{"formula": "a Si vacancy near the interface of pseudomorphic Si0.75Ge0.25 on Si(001)", "case": "7.5 Å into the Si from interface 1, at a site bonded to 4 Si", "xc": "HSE06 hybrid DFT", "remark": "one site in one model; one charge is only metastable; this method missed its lab check", "E_T,vert(+1→0) − E_V(Si0.75Ge0.25) [eV]": 0.06, "lattice relaxation energy following the vertical +1 → 0 transition [eV]": 0.17, "ΔQ between the relaxed geometries of charge states +1 and 0 [amu^½ Å]": 5.6}
{"formula": "perovskite-phase LaLuO3", "case": "(001) film, +2% epitaxial strain, P21/m structure, pseudocubic cell with a ≤ b", "xc": "DFT (PBEsol)", "remark": "the same calculation in PBEsol on the r2SCAN+rVV10 structure missed its lab check", "optical relative permittivity parallel to a": 4.71, "ε_∞ along b": 4.48, "ε_∞ along c": 4.67}
{"formula": "unimolecular gas-phase decomposition of Fe(CO)4(PH3) to Fe(CO)3(PH3) + CO", "xc": "B2GP-PLYP-D3(BJ)//ωB97X-D3(BJ)", "remark": "not checked against measurements; the double hybrid and the other functionals disagree; a ground state's spin is unsure; spin-contaminated", "BDE(0 K) [eV]": 3.79}
{"formula": "gas-phase dissociative electron attachment e⁻ + Ru(allyl)I(CO) → Ru(allyl)(CO)⁻ + I", "xc": "B2GP-PLYP-D3(BJ)//ωB97X-D3(BJ)", "remark": "not checked against measurements; a ground state's spin is unsure", "0 K thermochemical threshold energy [eV]": 1.71}
{"formula": "the gas-phase ion-pair formation e⁻ + SiHCl2 → SiCl2⁺ + H⁻ + e⁻", "xc": "B2GP-PLYP-D3(BJ)//ωB97X-D3(BJ)", "remark": "not checked against measurements", "0 K thermochemical threshold energy [eV]": 10.98}
{"formula": "gas-phase dissociation ZrCpMe3 → ZrCpMe2 + CH3", "xc": "PBE0-D3(BJ)//ωB97X-D3(BJ)", "remark": "not checked against measurements", "BDE(0 K) [eV]": 2.99}
{"formula": "bare Cu2O(111)", "case": "ordered monolayer of the carboxylic acid C9H18O2 (R-COOH → RCOO* + H*, R = octyl, H* on a surface anion), 3.23 molecules per nm², 1 per cell", "xc": "rev-vdW-DF2", "remark": "a non-stoichiometric surface may be more stable; protons moved, so the layer isn't quite the equation's product; includes a rearrangement of the surface", "number of gauche defects in the tails [per cell]": 0, "average number of molecule–surface bonds [per molecule]": 1, "distance from the adsorbed molecule's O to the surface Cu it is bonded to [Å]": 1.86}
{"formula": "CH2C(CH)CH2 adsorbed on Ru(0001) precovered with 12.6 O per nm²", "case": "1.59 nm² cell", "xc": "rev-vdW-DF2", "net QTAIM charge on the adsorbate [e]": -0.15, "work function change upon adsorption, ΔΦ [eV]": -0.60, "highest adsorbate normal-mode frequency (harmonic approximation) [cm⁻¹]": 3151}
{"formula": "splitting of CHCCHCC* into CHCC* + CHC* on the mixed aluminum/iridium-terminated IrAl(110) surface", "xc": "r²SCAN+rVV10//rev-vdW-DF2", "remark": "the same calculation in rev-vdW-DF2 missed its lab check", "forward barrier E_a,fwd, referenced to the adsorbed reactant [eV]": 2.28}
{"formula": "gaseous Ir(OH)⁻", "case": "quartet, anion of: hydroxoiridium", "xc": "B2GP-PLYP-D3(BJ)//ωB97X-D3(BJ)", "remark": "a ground state's spin is unsure", "relative electronic energy of the doublet state (quartet = 0) [eV]": 0.09}
{"formula": "gaseous ReO3Br", "case": "name: bromotrioxorhenium", "xc": "ωB97X-D3(BJ)", "E_ZPE [eV]": 0.303, "lowest harmonic frequency [cm⁻¹]": 177, "largest harmonic wavenumber [cm⁻¹]": 1102}
{"formula": "clean Mo(110) single-crystal surface", "case": "ordered monolayer of the phosphonic acid C12H24F3O3P (R-PO(OH)2 → RPO3H* + ½ H2, R = 12,12,12-trifluorododecyl), coverage 3.58 molecules nm⁻², 1 per surface cell", "xc": "BEEF-vdW on rev-vdW-DF2 geometries", "remark": "not checked against measurements", "reaction energy per molecule relative to the uncoated surface and gas-phase molecules (negative = favorable) [eV]": -3.15, "work function of the unfunctionalized surface [eV]": 4.79}
{"formula": "2×1-reconstructed clean Ge(001)", "case": "reaction GaCl3(g) → GaCl2* + Cl* (dissociative adsorption; the two halves go to opposite ends of two neighbouring dimers) at whichever two nearby dimer atoms give the lowest path (bare Ge and bare Ge), 2.56 nm² slab cell", "xc": "HSE06-D3(BJ)//r²SCAN+rVV10", "remark": "not checked against measurements; other bonds change too", "energy of the product relative to the separated reactants [eV]": -2.48}
{"formula": "gas-phase reaction Zn(acac)2(NH3) → Zn(acac)2 + NH3", "case": "acac: acetylacetonato", "xc": "a collision-limit estimate on PBE0-D3(BJ)", "remark": "not checked against measurements", "log₁₀ of the upper-bound high-pressure-limit rate coefficient in s⁻¹ at 200 °C": 12.3, "log₁₀ of the upper-bound high-pressure-limit rate coefficient in s⁻¹ at 300 °C": 13.0}
{"formula": "gaseous CoCl2(AsH3)", "case": "name: (arsine)dichlorocobalt", "xc": "ωB97X-D3(BJ)", "E_ZPE [eV]": 0.739, "lowest harmonic frequency [cm⁻¹]": 48, "largest harmonic wavenumber [cm⁻¹]": 2355}
{"formula": "beta-Si3N4", "sg": "P63/m", "case": "P on N's site, charge +1, spin 1/2, on the N site with 3 Si at a mean 1.73 Å, about C3h symmetry, nucleus: N with 3 Si at 1.76 Å, 2.78 Å from the atom with the most spin, mean of 2 alike", "xc": "HSE06 hybrid DFT", "remark": "this charge is never the stable one", "net p-electron spin within the atom's projector augmented-wave sphere [electrons]": 0.077}
{"formula": "dissociation of adsorbed SiHCl2 into adsorbed SiCl2 and H on Rh(111)", "xc": "RPBE//rev-vdW-DF2", "remark": "not checked against measurements", "Δ_rE for separately adsorbed species [eV]": -0.90}
{"formula": "water-solvated [Ge(OH)4] complex", "case": "T-4 geometry, singlet spin state", "xc": "B3LYP-D4/C-PCM with no outer waters", "Ge–OH distance [Å]": 1.774}
{"formula": "Gd-doped wurtzite AlN with Gd on 16.7% of cation sites", "case": "(0001) monodomain film, in-plane biaxial strain 0%, a single quasi-random Al40Gd8N48 configuration", "xc": "r²SCAN+rVV10", "remark": "not checked against measurements", "elastic constant C11 [GPa]": 312, "elastic constant C12 [GPa]": 137, "elastic constant C13 [GPa]": 115, "elastic constant C33 [GPa]": 302, "elastic constant C44 [GPa]": 92}
{"formula": "free pair of neutral sodium and osmium atoms", "case": "lowest-energy state found, with respect to the isolated atoms", "xc": "scalar-relativistic ωB97M-V", "remark": "not checked against measurements; lacks spin-orbit coupling, which matters here", "interatomic potential at 0.9 Å [eV]": 151.2, "interatomic potential at 1 Å [eV]": 97.32, "interatomic potential at 1.1 Å [eV]": 62.47, "interatomic potential at 1.2 Å [eV]": 40.39, "interatomic potential at 1.3 Å [eV]": 26.09, "interatomic potential at 1.4 Å [eV]": 16.98}
{"formula": "titanium disilicide", "sg": "Fddd", "case": "free-standing [001] NW (diameter 0.79 nm), a shortest and c longest, Ti10Si20 per period, 30 atoms in total", "xc": "r2SCAN meta-GGA", "fractional coordination loss 1 − ⟨Z⟩/Z_bulk of the ideal cut (neighbors within 3.06 Å) [%]": 33, "undercoordinated atom fraction (as cut, before relaxation) [%]": 87}
{"formula": "fcc Ir(111)/C (6.9 atoms/nm²)/fcc Ir(111) interface", "case": "layers listed bottom to top, parallel close-packed rows, the two electrodes aligned", "xc": "r2SCAN meta-GGA", "remark": "an idealized interface", "mean net Bader charge on interlayer C [e]": -0.62, "minimum C–Ir separation [Å]": 2.04}
{"formula": "aniline adsorbed on Si(100)-(2×1), with one F on each dimer atom", "case": "molecular adsorbate, areal density 0.85 nm⁻²", "xc": "HSE06-D3//r²SCAN+rVV10", "remark": "not checked against measurements", "E_slab+ads − E_slab − E_ads,free [eV]": -0.51}
{"formula": "low-density amorphous InGaZnO4 (5.53 g/cm³)", "case": "Zn atom (neighbours O at 1.94, 2.00 and 2.03 Å; nearest metal Zn at 2.74 Å; 2.17 Å from the defect) at an O vacancy holding one H (charge 0; as H on metal; the missing O was bonded to 3 In and 1 Zn; nearest metals In at 1.8 Å, Zn at 2.2 Å, In at 2.5 Å, In at 2.7 Å and In at 2.8 Å)", "xc": "r2SCAN meta-GGA", "remark": "not checked against measurements; a learned potential made the glass; it may ionize in a larger cell; the isotropic part lacks core polarization; this form is never the stable one in HSE06", "A_iso(⁶⁷Zn) [MHz]": 250, "⁶⁷Zn hyperfine principal value (smallest in magnitude) [MHz]": 237, "principal value of A(⁶⁷Zn) with the second-largest magnitude [MHz]": 242, "⁶⁷Zn hyperfine principal value (largest in magnitude) [MHz]": 269}
{"formula": "amorphous phase of In-Ga-Zn-O with 2:1:2 cation stoichiometry", "case": "O atom (bonded to 2 Ga and 1 Zn; 3.26 Å from the defect) at interstitial H (charge +1; as a hydroxyl; nearest metals Ga at 2.3 Å, Ga at 2.5 Å, Zn at 2.7 Å, Ga at 3.3 Å and In at 3.3 Å)", "xc": "r2SCAN meta-GGA", "remark": "such values missed their lab check; a learned potential made the glass; includes a lasting rearrangement of the glass; the sign means little, as η is near 1", "¹⁷O quadrupolar coupling constant C_Q [MHz]": 4.34, "asymmetry parameter η of the electric field gradient tensor": 0.97}
{"formula": "gas-phase reaction SiHFI⁻ → SiFI⁻ + H", "xc": "ωB97M-V//ωB97X-D3(BJ)", "remark": "not checked against measurements", "0 K dissociation energy [eV]": 3.20}
{"formula": "gaseous Mg(SH)2", "case": "name: bis(sulfanyl)magnesium", "xc": "ωB97X-D3(BJ)", "E_ZPE [eV]": 0.479, "lowest harmonic frequency [cm⁻¹]": 96, "largest harmonic wavenumber [cm⁻¹]": 2738}
{"formula": "Cu(111)-supported Bi4 cluster", "case": "most stable structure located, not reacted with the substrate", "xc": "DFT (PBEsol)", "remark": "the same calculation in r2SCAN+rVV10 missed its lab check; a larger cell may hold a lower, longer shape", "−E_form per atom of the adsorbed cluster, relative to isolated adatoms (positive = stable) [eV]": 0.32, "adatom detachment energy (one atom, final state an isolated adatom) [eV]": 0.40, "E_b = (E_slab + n E_atom − E_cluster/slab)/n [eV]": 3.58, "E_2 + E_2 − E_N (adsorbed clusters, N the total number of atoms) [eV]": 0.60}
{"formula": "antipolar orthorhombic (Pbca) ZrO2 with Mg on 3.12% of the cation sites and compensating vacancies on 1.56% of the O sites", "case": "clamped to the polar phase's (111) plane at -1% biaxial strain, in its own lowest orientation, one quasi-random Zr31MgO63 cell", "xc": "r2SCAN meta-GGA", "remark": "not checked against measurements", "energy difference from the polar Pca2_1 film, E − E_film(Pca2_1) [meV per formula unit]": -10.2}
{"formula": "surface reaction Mo(NH3)(PF3)2(ads) → Mo(NH2)(PF3)2(ads) + H(ads) on the Mo/N-terminated (001) plane of β-Mo2N", "xc": "rev-vdW-DF2", "length of the breaking N-H bond in the transition state [Å]": 1.36, "ν_imag of the transition state (magnitude, slab frozen) [cm⁻¹]": 1150, "net charge on the adsorbate at the saddle point (Bader partitioning) [e]": -0.88, "ZPE(TS) − ZPE(reactant state) [eV]": -0.16}
{"formula": "layered hexagonal (held flat) AlN with Ca on 16.7% of the cation sites and V on 8.33% of the cation sites", "case": "stress-free, one quasi-random Al36Ca8V4N48 cell", "xc": "HSE06 on r²SCAN+rVV10 geometries", "remark": "not checked against measurements", "highest occupied level relative to that of the wurtzite phase, aligned at the anions [eV]": 0.29, "conduction-band offset relative to the wurtzite phase, aligned at the anions [eV]": -0.47}
{"formula": "InCl3 on a distorted clean cubic TaN(100) surface", "case": "molecular adsorbate, areal density 0.65 nm⁻²", "xc": "r²SCAN+rVV10", "remark": "partly dissociated, with a bond stretched by over 18%; the thin slab distorts; the surface is metastable, as it has a lower form; at best metastable, as a reacted form is lower in r2SCAN+rVV10", "deformation energy of the surface [eV]": 0.64, "deformation energy of the adsorbate [eV]": 4.19, "ΔE_int of the deformed adsorbate and slab [eV]": -10.16, "nonlocal dispersion contribution to the adsorption energy [eV]": -0.54, "change in zero-point vibrational energy on adsorption [eV]": 0.02, "harmonic wavenumber of the highest-frequency adsorbate mode [cm⁻¹]": 280}